First-principles data

[r2SCAN meta-GGA] As3CuPt4Y2 in P-4m2, tetragonal: unscreened free-carrier plasma energy ħω_p = 3.68 eV, lowest of the three principal unscreened plasma energies = 2.82 eV, lowest plasmon energy = 14.66 eV, solar absorptance of an opaque sample = 48 %, visible transmittance T_vis at a film thickness of 10 nm = 31 %, hyperbolic spectral bandwidth Δ(ħω) = 0.00 eV
[r2SCAN meta-GGA] AcAuZn in P6_3/mmc, hexagonal: unscreened free-carrier plasma energy ħω_p = 4.52 eV, lowest of the three principal unscreened plasma energies = 4.29 eV, lowest plasmon energy = 11.76 eV, localized surface plasmon resonance quality factor −ε1/ε2 at 633 nm = 1.4, solar absorptance of an opaque sample = 30 %, visible transmittance T_vis at a film thickness of 10 nm = 41 %
[r2SCAN meta-GGA] Au5Sb in C2/m, monoclinic: unscreened free-carrier plasma energy ħω_p = 6.12 eV, lowest of the three principal unscreened plasma energies = 5.75 eV, localized surface plasmon resonance quality factor −ε1/ε2 at 633 nm = 0.66, solar absorptance of an opaque sample = 29 %, visible transmittance T_vis at a film thickness of 10 nm = 22 %, hyperbolic spectral bandwidth Δ(ħω) = 0.00 eV
[r2SCAN meta-GGA] HfZr in P-6m2, hexagonal: unscreened free-carrier plasma energy ħω_p = 3.94 eV, lowest of the three principal unscreened plasma energies = 3.80 eV, lowest plasmon energy = 9.31 eV, solar absorptance of an opaque sample = 40 %, visible transmittance T_vis at a film thickness of 10 nm = 15 %, hyperbolic spectral bandwidth Δ(ħω) = 0.00 eV
[r2SCAN meta-GGA] BiInMg14 in P-6m2, hexagonal: unscreened free-carrier plasma energy ħω_p = 4.83 eV, lowest of the three principal unscreened plasma energies = 4.62 eV, lowest plasmon energy = 11.26 eV, localized surface plasmon resonance quality factor −ε1/ε2 at 633 nm = 1.8, solar absorptance of an opaque sample = 15 %, visible transmittance T_vis at a film thickness of 10 nm = 18 %
[r2SCAN meta-GGA] Ba3PtAu in C2/m: unscreened free-carrier plasma energy ħω_p = 2.70 eV, lowest of the three principal unscreened plasma energies = 2.59 eV, lowest plasmon energy = 2.37 eV, optical transparency window width ΔE above the plasmon = 0.00 eV, localized surface plasmon resonance quality factor −ε1/ε2 at 633 nm = 0.29, solar absorptance of an opaque sample = 51 %
[r2SCAN meta-GGA] K3CeF8 in Pm-3m: unscreened free-carrier plasma energy ħω_p = 0.60 eV, lowest plasmon energy = 0.80 eV, solar absorptance of an opaque sample = 94 %, visible transmittance T_vis at a film thickness of 10 nm = 94 %, average imaginary part of the interband relative permittivity (800–2500 nm) = 0.82
[r2SCAN meta-GGA] GaPt3Sr4 in Pmm2, orthorhombic: unscreened free-carrier plasma energy ħω_p = 3.10 eV, lowest of the three principal unscreened plasma energies = 1.78 eV, lowest plasmon energy = 7.17 eV, solar absorptance of an opaque sample = 51 %, visible transmittance T_vis at a film thickness of 10 nm = 35 %, hyperbolic spectral bandwidth Δ(ħω) = 0.02 eV
[r2SCAN meta-GGA] CuMg in R-3m, rhombohedral: unscreened free-carrier plasma energy ħω_p = 7.51 eV, lowest of the three principal unscreened plasma energies = 7.42 eV, lowest plasmon energy = 11.36 eV, localized surface plasmon resonance quality factor −ε1/ε2 at 633 nm = 1.3, solar absorptance of an opaque sample = 21 %, visible transmittance T_vis at a film thickness of 10 nm = 33 %
[r2SCAN meta-GGA] Mo2TaTi2 in R-3m, rhombohedral: unscreened free-carrier plasma energy ħω_p = 4.03 eV, lowest of the three principal unscreened plasma energies = 3.93 eV, lowest plasmon energy = 10.56 eV, solar absorptance of an opaque sample = 38 %, visible transmittance T_vis at a film thickness of 10 nm = 20 %, hyperbolic spectral bandwidth Δ(ħω) = 0.00 eV
[r2SCAN meta-GGA] NbSn in Cmcm, orthorhombic: unscreened free-carrier plasma energy ħω_p = 2.80 eV, lowest of the three principal unscreened plasma energies = 1.63 eV, lowest plasmon energy = 17.48 eV, solar absorptance of an opaque sample = 46 %, visible transmittance T_vis at a film thickness of 10 nm = 21 %, hyperbolic spectral bandwidth Δ(ħω) = 0.00 eV
[r2SCAN meta-GGA] CuPtZn6 in R-3m, rhombohedral: unscreened free-carrier plasma energy ħω_p = 8.46 eV, lowest of the three principal unscreened plasma energies = 8.12 eV, lowest plasmon energy = 13.25 eV, localized surface plasmon resonance quality factor −ε1/ε2 at 633 nm = 0.43, solar absorptance of an opaque sample = 26 %, visible transmittance T_vis at a film thickness of 10 nm = 22 %
[r2SCAN meta-GGA] AsLa2Pt6 in C2/m, monoclinic: unscreened free-carrier plasma energy ħω_p = 3.35 eV, lowest of the three principal unscreened plasma energies = 3.02 eV, lowest plasmon energy = 12.40 eV, localized surface plasmon resonance quality factor −ε1/ε2 at 633 nm = 0.04, solar absorptance of an opaque sample = 43 %, visible transmittance T_vis at a film thickness of 10 nm = 26 %
[r2SCAN meta-GGA] Sc4Ni3Zn in P4/mmm: unscreened free-carrier plasma energy ħω_p = 5.38 eV, lowest of the three principal unscreened plasma energies = 5.31 eV, lowest plasmon energy = 13.62 eV, solar absorptance of an opaque sample = 42 %, visible transmittance T_vis at a film thickness of 10 nm = 44 %, hyperbolic spectral bandwidth Δ(ħω) = 0.00 eV
[r2SCAN meta-GGA] PtRhZn4 in C2/m, monoclinic: unscreened free-carrier plasma energy ħω_p = 6.74 eV, lowest of the three principal unscreened plasma energies = 5.15 eV, lowest plasmon energy = 15.38 eV, localized surface plasmon resonance quality factor −ε1/ε2 at 633 nm = 0.30, solar absorptance of an opaque sample = 36 %, visible transmittance T_vis at a film thickness of 10 nm = 30 %
[r2SCAN meta-GGA] Ta3Nb4Au2 in C2/m: unscreened free-carrier plasma energy ħω_p = 3.75 eV, lowest of the three principal unscreened plasma energies = 3.32 eV, lowest plasmon energy = 15.36 eV, localized surface plasmon resonance quality factor −ε1/ε2 at 633 nm = 0.24, solar absorptance of an opaque sample = 35 %, visible transmittance T_vis at a film thickness of 10 nm = 19 %
[r2SCAN meta-GGA] Ga9Sc2Zn in P4/mmm, tetragonal: unscreened free-carrier plasma energy ħω_p = 6.20 eV, lowest of the three principal unscreened plasma energies = 5.75 eV, lowest plasmon energy = 14.31 eV, localized surface plasmon resonance quality factor −ε1/ε2 at 633 nm = 0.83, solar absorptance of an opaque sample = 22 %, visible transmittance T_vis at a film thickness of 10 nm = 10 %
[r2SCAN+rVV10] NaTa2Te4 in C2/m, monoclinic: unscreened free-carrier plasma energy ħω_p = 1.95 eV, lowest of the three principal unscreened plasma energies = 1.49 eV, lowest plasmon energy = 17.84 eV, solar absorptance of an opaque sample = 65 %, visible transmittance T_vis at a film thickness of 10 nm = 51 %, hyperbolic spectral bandwidth Δ(ħω) = 0.00 eV
[r2SCAN meta-GGA] CoGaSc2 in Fm-3m, cubic: unscreened free-carrier plasma energy ħω_p = 1.96 eV, lowest plasmon energy = 13.84 eV, solar absorptance of an opaque sample = 49 %, visible transmittance T_vis at a film thickness of 10 nm = 23 %, average imaginary part of the interband relative permittivity (800–2500 nm) = 27
[r2SCAN meta-GGA] RuS8Ti4 in C2/m, monoclinic: unscreened free-carrier plasma energy ħω_p = 2.21 eV, lowest of the three principal unscreened plasma energies = 1.49 eV, lowest plasmon energy = 21.42 eV, solar absorptance of an opaque sample = 60 %, visible transmittance T_vis at a film thickness of 10 nm = 38 %, hyperbolic spectral bandwidth Δ(ħω) = 0.00 eV
[r2SCAN meta-GGA] GeIn4 in C2/m, monoclinic: unscreened free-carrier plasma energy ħω_p = 8.57 eV, lowest of the three principal unscreened plasma energies = 8.14 eV, lowest plasmon energy = 11.95 eV, localized surface plasmon resonance quality factor −ε1/ε2 at 633 nm = 1.3, solar absorptance of an opaque sample = 15 %, visible transmittance T_vis at a film thickness of 10 nm = 12 %
[r2SCAN meta-GGA] GaGe2Nb5 in I4/mcm, tetragonal: unscreened free-carrier plasma energy ħω_p = 2.55 eV, lowest plasmon energy = 19.66 eV, solar absorptance of an opaque sample = 44 %, visible transmittance T_vis at a film thickness of 10 nm = 22 %, hyperbolic spectral bandwidth Δ(ħω) = 0.00 eV, average imaginary part of the interband relative permittivity (800–2500 nm) = 42
[r2SCAN meta-GGA] Ag2Au3Zn3 in Immm, orthorhombic: unscreened free-carrier plasma energy ħω_p = 8.20 eV, lowest of the three principal unscreened plasma energies = 7.67 eV, localized surface plasmon resonance quality factor −ε1/ε2 at 633 nm = 1.9, solar absorptance of an opaque sample = 17 %, visible transmittance T_vis at a film thickness of 10 nm = 35 %, hyperbolic spectral bandwidth Δ(ħω) = 0.00 eV
[r2SCAN meta-GGA] Y4Pd3Pt in Pmm2: unscreened free-carrier plasma energy ħω_p = 4.45 eV, lowest of the three principal unscreened plasma energies = 3.16 eV, lowest plasmon energy = 11.60 eV, localized surface plasmon resonance quality factor −ε1/ε2 at 633 nm = 0.16, solar absorptance of an opaque sample = 44 %, visible transmittance T_vis at a film thickness of 10 nm = 32 %
[r2SCAN meta-GGA] Ga2In6Sn in C2/m, monoclinic: unscreened free-carrier plasma energy ħω_p = 7.66 eV, lowest of the three principal unscreened plasma energies = 6.20 eV, lowest plasmon energy = 11.67 eV, localized surface plasmon resonance quality factor −ε1/ε2 at 633 nm = 2.3, solar absorptance of an opaque sample = 11 %, visible transmittance T_vis at a film thickness of 10 nm = 13 %
[r2SCAN meta-GGA] Au2GeSn in R-3m, rhombohedral: unscreened free-carrier plasma energy ħω_p = 9.86 eV, lowest of the three principal unscreened plasma energies = 9.78 eV, lowest plasmon energy = 10.60 eV, localized surface plasmon resonance quality factor −ε1/ε2 at 633 nm = 1.2, solar absorptance of an opaque sample = 15 %, visible transmittance T_vis at a film thickness of 10 nm = 15 %
[r2SCAN meta-GGA] Cu4Gd3Sn4 in Immm, orthorhombic: unscreened free-carrier plasma energy ħω_p = 2.97 eV, lowest of the three principal unscreened plasma energies = 2.43 eV, lowest plasmon energy = 14.13 eV, solar absorptance of an opaque sample = 50 %, visible transmittance T_vis at a film thickness of 10 nm = 25 %, hyperbolic spectral bandwidth Δ(ħω) = 0.00 eV
[r2SCAN meta-GGA] TiRh3Ga2 in Cmmm: unscreened free-carrier plasma energy ħω_p = 4.02 eV, lowest of the three principal unscreened plasma energies = 2.47 eV, lowest plasmon energy = 19.11 eV, solar absorptance of an opaque sample = 48 %, visible transmittance T_vis at a film thickness of 10 nm = 20 %, hyperbolic spectral bandwidth Δ(ħω) = 0.00 eV
[r2SCAN meta-GGA] Mg8NiGa2 in C2/m: unscreened free-carrier plasma energy ħω_p = 5.02 eV, lowest of the three principal unscreened plasma energies = 4.57 eV, lowest plasmon energy = 12.28 eV, localized surface plasmon resonance quality factor −ε1/ε2 at 633 nm = 0.52, solar absorptance of an opaque sample = 28 %, visible transmittance T_vis at a film thickness of 10 nm = 13 %
[r2SCAN+rVV10] SrNiSb in C2/m: unscreened free-carrier plasma energy ħω_p = 3.10 eV, lowest of the three principal unscreened plasma energies = 1.41 eV, lowest plasmon energy = 12.86 eV, solar absorptance of an opaque sample = 56 %, visible transmittance T_vis at a film thickness of 10 nm = 44 %, hyperbolic spectral bandwidth Δ(ħω) = 0.44 eV
[r2SCAN meta-GGA] CaNi2Si in Pmmn, orthorhombic: unscreened free-carrier plasma energy ħω_p = 4.39 eV, lowest of the three principal unscreened plasma energies = 1.27 eV, lowest plasmon energy = 14.17 eV, localized surface plasmon resonance quality factor −ε1/ε2 at 633 nm = 0.07, solar absorptance of an opaque sample = 43 %, visible transmittance T_vis at a film thickness of 10 nm = 30 %
[r2SCAN meta-GGA] Ir3Sc2Zr in P4/mmm, tetragonal: unscreened free-carrier plasma energy ħω_p = 5.19 eV, lowest of the three principal unscreened plasma energies = 3.70 eV, lowest plasmon energy = 13.21 eV, localized surface plasmon resonance quality factor −ε1/ε2 at 633 nm = 0.29, solar absorptance of an opaque sample = 40 %, visible transmittance T_vis at a film thickness of 10 nm = 30 %